Calculated properties

CoNi2Al3 (space group C2/m) / PET-OMat-S (machine-learned potential) / energy relative to the ordered P21/m structure 8.595 meV atom⁻¹
BiSbTe3 (space group R3m, rhombohedral), R3m ordering, 33% unlike pairs / revPBE+D3(BJ) (remark: doubtful: it includes the strain energy of another functional's geometry) / energy relative to the ordered P21/m structure 1.321 meV atom⁻¹